Q: What does HSE06 on r2SCAN geometries give for an O atom (bonded to 2 Ga and 1 Zn; 2.87 Å from the defect) at interstitial H (charge +1; as a hydroxyl; nearest metals Ga at 2.4 Å, Zn at 2.5 Å, Zn at 2.6 Å, Ga at 2.8 Å and Ga at 3.1 Å) in amorphous Ga-Zn oxide (Ga:Zn = 2:1) (remark: such values missed their lab check; a learned potential made the glass)?
A: The ¹⁷O NMR quadrupolar coupling parameter C_Q is 5.40 MHz.

Q: What does r2SCAN give for an O atom (bonded to 1 In, 1 Ga and 2 Zn; to 1 Ga and 2 Zn without the defect; 2.96 Å from the defect) at an O vacancy holding two H (charge +2; as one H on metal and a hydroxyl; the missing O was bonded to 1 In, 1 Ga and 1 Zn; nearest metals Ga at 1.7 Å, In at 2.3 Å, Zn at 2.4 Å, In at 3.3 Å and Zn at 3.4 Å) in amorphous In-Ga-Zn oxide (In:Ga:Zn = 2:1:2) (remark: such values missed their lab check; a learned potential made the glass)?
A: The ¹⁷O NMR quadrupolar coupling parameter C_Q is -2.25 MHz and the quadrupole asymmetry parameter η is 0.76.

Task: estimate the r2SCAN result for an O atom (bonded to 3 In and 1 Zn; 3.49 Å from the defect) at interstitial H (charge -1; as a hydroxyl; nearest metals In at 2.5 Å, In at 2.5 Å, In at 2.7 Å, Zn at 2.8 Å and In at 2.9 Å) in amorphous In-Zn-O with In:Zn = 1:1 (remark: such values missed their lab check; a learned potential made the glass; it may ionize in a larger cell; metals trap two of the electrons, and in HSE06 such forms are almost never as stable as charge +1).
Answer: ¹⁷O NMR quadrupolar coupling parameter C_Q 1.94 MHz and quadrupole asymmetry parameter η 0.75

Task: estimate the r2SCAN result for an O atom (bonded to 2 Ga and 1 Zn; 2.71 Å from the defect) at an O vacancy holding one H (charge -1; as H on metal; the missing O was bonded to 2 Ga and 1 Zn; nearest metals Ga at 1.2 Å, Ga at 1.7 Å, Zn at 2.7 Å, Ga at 3.5 Å and Zn at 3.6 Å) in amorphous Ga-Zn-O with Ga:Zn = 1:1 (remark: such values missed their lab check; a learned potential made the glass; metals trap two of the electrons).
Answer: ¹⁷O NMR quadrupolar coupling parameter C_Q 5.49 MHz and quadrupole asymmetry parameter η 0.06

Task: estimate the HSE06 on r2SCAN geometries result for an O atom (bonded to 1 In and 2 Ga; 2.94 Å from the defect) at an O vacancy holding two H (charge +2; as one H on metal and a hydroxyl; the missing O was bonded to 1 In and 2 Ga; nearest metals Ga at 1.9 Å, In at 2.1 Å, Ga at 2.5 Å, In at 3.1 Å and Ga at 3.5 Å) in amorphous indium gallium zinc oxide with an atomic ratio of In:Ga:Zn = 2:3:1 (remark: such values missed their lab check; a learned potential made the glass).
Answer: ¹⁷O NMR quadrupolar coupling parameter C_Q 6.24 MHz

Q: What does r2SCAN give for an O atom (bonded to 1 In and 2 Ga; 3.64 Å from the defect) at interstitial H (charge +1; as a hydroxyl; nearest metals Ga at 2.3 Å, Ga at 2.4 Å, Zn at 2.5 Å, Zn at 2.9 Å and Ga at 3.1 Å) in amorphous indium gallium zinc oxide with an atomic ratio of In:Ga:Zn = 1:3:2 (remark: such values missed their lab check; a learned potential made the glass; includes a lasting rearrangement of the glass)?
A: The ¹⁷O NMR quadrupolar coupling parameter C_Q is 2.90 MHz and the quadrupole asymmetry parameter η is 0.70.

Task: estimate the HSE06 on r2SCAN geometries result for an O atom (bonded to 2 In and 2 Ga; to 1 In and 2 Ga without the defect; 3.08 Å from the defect) at an O vacancy (charge +2; the missing O was bonded to 3 In; nearest metals In at 2.7 Å, In at 2.7 Å, Ga at 2.8 Å, In at 2.9 Å and In at 3.2 Å) in amorphous In-Ga-O with In:Ga = 1:1 (remark: such values missed their lab check; a learned potential made the glass).
Answer: ¹⁷O NMR quadrupolar coupling parameter C_Q 4.02 MHz

Q: What does r2SCAN give for an O atom (bonded to 3 In at 2.08 to 2.10 Å) in amorphous indium gallium zinc oxide with an atomic ratio of In:Ga:Zn = 10:1:1 (defect-free quenched configuration #7) (remark: such values missed their lab check; a learned potential made the glass)?
A: The ¹⁷O NMR quadrupolar coupling parameter C_Q is 4.41 MHz and the quadrupole asymmetry parameter η is 0.33.

Q: What does r2SCAN give for an O atom (bonded to 1 Ga and 3 Zn; 3.09 Å from the defect) at interstitial H (charge +1; as a hydroxyl; nearest metals Ga at 2.4 Å, Zn at 2.6 Å, Zn at 2.6 Å, Ga at 2.8 Å and Zn at 3.1 Å) in amorphous indium gallium zinc oxide with an atomic ratio of In:Ga:Zn = 1:3:6 (remark: such values missed their lab check; a learned potential made the glass)?
A: The ¹⁷O NMR quadrupolar coupling parameter C_Q is -3.40 MHz and the quadrupole asymmetry parameter η is 0.36.

Task: estimate the r2SCAN result for an O atom (bonded to 2 Ga and 1 Zn; 3.36 Å from the defect) at an O vacancy (charge 0; the missing O was bonded to 1 Ga and 3 Zn; nearest metals Zn at 1.6 Å, Ga at 1.6 Å, Zn at 2.4 Å, Zn at 2.4 Å and Ga at 3.2 Å) in amorphous Ga-Zn-O with Ga:Zn = 1:5 (remark: such values missed their lab check; a learned potential made the glass).
Answer: ¹⁷O NMR quadrupolar coupling parameter C_Q 4.71 MHz and quadrupole asymmetry parameter η 0.44

Task: estimate the r2SCAN result for an O atom (bonded to 3 Ga; 2.85 Å from the defect) at an O vacancy (charge +2; the missing O was bonded to 3 Ga; nearest metals Ga at 2.2 Å, Ga at 2.3 Å, Ga at 2.4 Å, Ga at 2.9 Å and Ga at 3.3 Å) in amorphous Ga-Zn-O with Ga:Zn = 5:1 (remark: such values missed their lab check; a learned potential made the glass).
Answer: ¹⁷O NMR quadrupolar coupling parameter C_Q 6.46 MHz and quadrupole asymmetry parameter η 0.43

Q: What does HSE06 on r2SCAN geometries give for an O atom (bonded to 3 In and 1 Zn; 2.71 Å from the defect) at an O vacancy (charge +2; the missing O was bonded to 2 In and 2 Zn; nearest metals Zn at 2.1 Å, In at 2.4 Å, Zn at 2.5 Å, In at 2.7 Å and In at 3.2 Å) in amorphous In-Zn-O with In:Zn = 2:1 (remark: such values missed their lab check; a learned potential made the glass; the sign means little, as η is near 1)?
A: The ¹⁷O NMR quadrupolar coupling parameter C_Q is 2.83 MHz.